potassium silver sulfide KAg₃S₂ (No. 12), element: Ag, temperature: 600, vacancies: 0 by PET-MAD, by classical dynamics → Arrhenius activation energy of Ag diffusivity in the defect-free lattice from MD with a universal interatomic potential 1.02 eV